| compound | space group | case | functional | remark | result |
|---|---|---|---|---|---|
| A15 V3Al | - | Re at the Al position, 25% Re | vdW-DF3-opt2 | - | density of states N(E) averaged over approximately E_F ± 0.4 eV 1.180 states/eV per atom |
| SrRhGeSi2 | I4mm | As substituting for Si, 1 in 10 | vdW-DF3-opt1 | - | density of states N(E) averaged over approximately E_F ± 0.4 eV 0.355 states/eV per atom |
| OsTlOCl4 | - | N at the O position in a sheet, 1 in 4 | MVS | - | density of states N(E) averaged over approximately E_F ± 0.4 eV 0.452 states/eV per atom |
| La3ScO | R-3m | N at the O position, 1 in 7 | DFT (PBEsol) | - | density of states N(E) averaged over approximately E_F ± 0.4 eV 1.004 states/eV per atom |
| Ca2Rh3Ni | R-3m | neutral H interstitial, 24-atom cell | DFT (r2SCAN) | - | density of states N(E) averaged over approximately E_F ± 0.4 eV 0.781 states/eV per atom |
| SrLa4Te5 | I4/mmm | - | DFT (r2SCAN) | - | density of states N(E) averaged over approximately E_F ± 0.4 eV 0.613 states/eV per atom |
| YAu2GaAl | P4/nmm | neutral Ga monovacancy, 30-atom cell | r²SCAN+SOC | - | density of states N(E) averaged over approximately E_F ± 0.4 eV 0.427 states/eV per atom |
| Pd6TeS5 | R32 | - | hybrid DFT (HSE06) | - | density of states N(E) averaged over approximately E_F ± 0.4 eV 0.446 states/eV per atom |
| CrRh | P4/mmm | Co at the Rh position, 1 in 16 | HSE03 | - | density of states N(E) averaged over approximately E_F ± 0.4 eV 0.593 states/eV per atom |
| Nb2VCN2 | Pm | O substituting for C (site 1 of 2), 1 in 4 | DFT (PBEsol) | - | density of states N(E) averaged over approximately E_F ± 0.4 eV 0.366 states/eV per atom |
| Co4InS8 | F-43m | - | DFT (PBEsol) | - | density of states N(E) averaged over approximately E_F ± 0.4 eV 0.684 states/eV per atom |
| post-perovskite calcium iridate | - | Al at the Ir position, 1 in 6 | DFT (PBEsol) | - | density of states N(E) averaged over approximately E_F ± 0.4 eV 0.479 states/eV per atom |
| CoPd2 | I4/mmm | neutral Pd on the Co site, 27-atom cell | DFT (PBEsol) | - | density of states N(E) averaged over approximately E_F ± 0.4 eV 1.086 states/eV per atom; spin polarisation of the electronic states near the Fermi level -59.15 %; net spin magnetic moment per cell 22.96 μB; highest spin magnetic moment among all atomic sites 2.074 μB |
| Y2Co3Ge | R-3m | Sc at the Y position, 1 in 8 | hybrid DFT (HSE06) | - | density of states N(E) averaged over approximately E_F ± 0.4 eV 0.484 states/eV per atom |
| perovskite LiNiH3 | - | - | DFT (r2SCAN) | - | density of states N(E) averaged over approximately E_F ± 0.4 eV 0.158 states/eV per atom |
| Hf3GeCN | P-3m1 | O substituting for N, 25% O | DFT (r2SCAN) | - | density of states N(E) averaged over approximately E_F ± 0.4 eV 0.311 states/eV per atom |
| Pb2Si2GeC3 | Amm2 | - | WC | - | density of states N(E) averaged over approximately E_F ± 0.4 eV 0.307 states/eV per atom |
| NbIrNi4 | F-43m | neutral Ir on the Nb site, 24-atom cell | HSE03 | - | density of states N(E) averaged over approximately E_F ± 0.4 eV 0.449 states/eV per atom; spin polarisation of the electronic states near the Fermi level -15.26 %; net spin magnetic moment per cell 12.39 μB; highest spin magnetic moment among all atomic sites 0.779 μB |
| ordered AlP0.5As0.5 | R-3m | neutral As on the P site, 32-atom cell | PBEsol+D3(BJ) | - | density of states N(E) averaged over approximately E_F ± 0.4 eV 0.336 states/eV per atom |
| TaIrCo | P63/mmc | - | HISS | - | density of states N(E) averaged over approximately E_F ± 0.4 eV 0.455 states/eV per atom; polycrystalline shear modulus in the Voigt-Reuss-Hill approximation 166.3 GPa; Young's modulus (Voigt–Reuss–Hill average) 427.8 GPa; elastic constant C11 590.8 GPa; elastic constant C12 266.3 GPa; elastic constant C13 169.7 GPa |
| TiAgAl2 | I-4m2 | neutral Al-on-Ag antisite, 36-atom cell | DFT (LDA) | - | density of states N(E) averaged over approximately E_F ± 0.4 eV 0.792 states/eV per atom |
| Zr5Sn3S | P63/mcm | neutral Zr monovacancy (17-fold site), 36-atom cell | OFR2 | - | density of states N(E) averaged over approximately E_F ± 0.4 eV 0.511 states/eV per atom |
| Sc4AgCu | P4/mmm | Cd at the Cu position, 1 in 4 | DFT (r2SCAN) | doubtful | density of states N(E) averaged over approximately E_F ± 0.4 eV 0.826 states/eV per atom; net spin magnetic moment per cell 13.19 μB |
| ZrNi2Sb | P63/mmc | Pd at the Ni position, 1 in 16 | DFT (r2SCAN) | - | density of states N(E) averaged over approximately E_F ± 0.4 eV 0.589 states/eV per atom |
| TiCu2Al | Fm-3m | Zn substituting for Al, 1 in 8 | BEEF-vdW | - | density of states N(E) averaged over approximately E_F ± 0.4 eV 0.479 states/eV per atom |
| HfNiZn11 | P-1 | neutral interstitial O, 26-atom cell | hybrid DFT (HSE06) | - | density of states N(E) averaged over approximately E_F ± 0.4 eV 0.231 states/eV per atom |
| Nb8CN3 | P-3m1 | neutral C monovacancy, 48-atom cell | optPBE-vdW | - | density of states N(E) averaged over approximately E_F ± 0.4 eV 0.519 states/eV per atom |
| zircon-type ytterbium orthovanadate | - | Sr at the Yb position, 1 in 6 | DFT (PBEsol) | 4f moments left out | density of states N(E) averaged over approximately E_F ± 0.4 eV 0.458 states/eV per atom; net spin magnetic moment per cell 0.001 μB; highest spin magnetic moment among all atomic sites 0.000 μB |
| Ta4Nb3V | P4/mmm | neutral Nb vacancy (14-fold site), 32-atom cell | optB88-vdW | - | density of states N(E) averaged over approximately E_F ± 0.4 eV 1.404 states/eV per atom |
| TiNi3Si8 | C2/m | As at the Si position (site 2 of 4), 1 in 24 | DFT (PBEsol) | - | density of states N(E) averaged over approximately E_F ± 0.4 eV 0.394 states/eV per atom |
| AlB2-type NbB2 | P6/mmm | Te substituting for B, 1 in 16 | DFT (r2SCAN) | - | density of states N(E) averaged over approximately E_F ± 0.4 eV 0.385 states/eV per atom |
| CaNiCuSi2 | I-4m2 | neutral interstitial N, 25-atom cell | r²SCAN+rVV10 | - | density of states N(E) averaged over approximately E_F ± 0.4 eV 0.378 states/eV per atom |